## Na₂Sr₃NpO₆ [C2/m]
HSE06 results
calculated electronic band gap: 3.75 eV

## Ca₄IrPt [C2/c]
r²SCAN results
Ca 3d projected DOS at the Fermi level (states/eV per Ca atom): 0.29
Ir 5d projected DOS at the Fermi level (states/eV per Ir atom): 0.21
Pt 5d projected DOS at the Fermi level (states/eV per Pt atom): 0.075

## C₂₈H₂₂CuN₄O₆ [P-1]
r2SCAN+rVV10 results
electron effective mass at 26° from [10−1]: 19 mₑ
electron effective mass at 11° from [101]: 36 mₑ

## ScCoPtGa [F-43m]
r²SCAN results
λ at the reflectance dip: 600 nm
minimum reflectance of the dip: 46 %

## Bi₂CuIrO₈ [Cmmm]
r2SCAN+U results
net magnetic moment μ: 0.18 μB/atom

## ZrPd₂Pt [Cmcm]
r²SCAN results
atomic volume: 16.1 Å3/atom

## CsAt₂F [P4/mmm]
r2SCAN shifted to the HSE06 gap + spin-orbit coupling results
static refractive index n(0): 2.17
high-frequency dielectric constant ε_∞: 4.71
n at 589 nm: 2.40
Δn (long-wavelength limit): 0.922
Δn(589 nm): 1.426
E_onset (direct absorption, α = 1/μm): 1.56 eV

## Ba2NpN3 [Cmme]
HSE06 results
calculated electronic band gap: 0.54 eV

## MoCu4 [I4/mmm]
r²SCAN results
electronic DOS at the Fermi energy: 0.38 per eV per atom

## Sr₂Ca₃Pd₂ [C2/m]
r²SCAN results
atomic volume: 32.7 Å3/atom

## KGaSb [Pmmn]
r2SCAN+rVV10 results
Ga–Sb nearest-neighbor distance: 2.84 Å
K–Ga nearest-neighbor distance: 3.46 Å

## RbSbSe₂ [P-1]
r2SCAN + spin-orbit coupling results
hole-band spin splitting: 0.00 meV
spin-splitting parameter α of the valence band: 0.00 eV Å
magnitude of the conduction-band spin splitting: 0.00 meV
spin-splitting coefficient α for conduction electrons: 0.00 eV Å

## Ca2FeTa2O8 [C2/c]
r2SCAN+U results
Ta–O nearest-neighbor distance: 1.87 Å
Fe–O nearest-neighbor distance: 2.03 Å
Ca–O nearest-neighbor distance: 2.21 Å

## BaCuSi₂As₃ [Pnma]
r²SCAN results
calculated electronic band gap: 0.82 eV

## Sr₂Ag₃Sn₆ [P-62m]
r²SCAN results
Ag 4d orbital occupancy per atom: 9.8
centroid of the occupied Ag 4d PDOS (E_F = 0): -5.57 eV
Sn 5s orbital occupancy per atom: 1.6
centroid of the occupied Sn 5s PDOS (E_F = 0): -7.32 eV
Sn 5p orbital occupancy per atom: 2.9
centroid of the occupied Sn 5p PDOS (E_F = 0): -2.96 eV

## ScCoSn [Pnma]
r²SCAN results
remark: metallic, and in good metals electrons carry most of the heat
K/G: 1.71
v_l: 4.86 km s⁻¹
v_t: 2.79 km s⁻¹
Debye sound velocity v_D: 3.10 km s⁻¹
T_Debye: 348 K
lower limit of lattice thermal conductivity: 0.83 W/m-K